Calculated properties

the tetragonal TiNb2Mn3(110) surface [P4/mmm] (t_film = 4.2 Å) was studied in r2SCAN meta-GGA (remark: doubtful), where its average DOS within approximately ±0.2 eV of the Fermi level equals 0.950 states/eV per atom, its spin polarization near EF equals -33.63 % and its maximum atom-resolved spin moment equals 2.765 μB.
A Sn dopant on a Si site in trigonal Ti8Si2C3N3 [P-3m1] (25% Sn doping) was studied in HSEsol, where its average DOS within approximately ±0.4 eV of the Fermi level equals 0.239 states/eV per atom.
An In dopant on a Nb site in monoclinic fergusonite LuNbO4 (site fraction 1/4) was studied in r2SCAN meta-GGA, where its total magnetization of the cell equals 2 μB and its maximum atom-resolved spin moment equals 0.473 μB.
orthorhombic LaFeSi2 [Cmcm] was studied in DFT (PBEsol), where its formation energy per atom equals -0.72 eV/atom.
Within vdW-DF2, MgSc2Pd4Sn [R-3m] (remark: doubtful: it includes the strain energy of another functional's geometry) is found to have a formation energy per atom of -0.75 eV/atom.
Within TASK, the tetragonal La3CoBi(100) surface [I4/mcm] (t_film = 14.9 Å) is found to have an average DOS within approximately ±0.2 eV of the Fermi level of 0.552 states/eV per atom.
the rhombohedral AuSn2Sb(11-20) surface [R-3m] (t_film = 4.2 Å) was studied in r²SCAN+SOC (remark: doubtful: it includes the strain energy of another functional's geometry), where its surface energy σ equals 0.44 J/m^2.
Within r2SCAN meta-GGA, monoclinic Sr2LuBiO6 [C2/m] is found to have a unit-cell parameter a of 10.18 angstrom, a lattice constant b of 5.908 angstrom and a c lattice constant of 5.932 angstrom.
Within r2SCAN meta-GGA, Ir2Co5 [R-3m] is found to have a magnetization M of 1.50 Bohr magnetons per atom.
Within SevenNet-0 (machine-learned potential), neutral Au on the Bi site in rhombohedral Pd3AuBi2Sb6 [R-3] (48-atom cell, μi = μi(pure element)) is found to have a formation energy E_f of 0.24 eV.
Cl substituting for Br in AuSe6Br2 [P-1] (1 in 6) was studied in PET-OMAD-S (machine-learned potential) (remark: doubtful: it includes the strain energy of another functional's geometry), where its ΔE_sub equals -0.05 eV.
A Sn dopant on a Ga site in a sheet of Ni3GaTe2 (25% Sn doping) was studied in HSE06 hybrid DFT, where its average DOS within approximately ±0.4 eV of the Fermi level equals 0.412 states/eV per atom.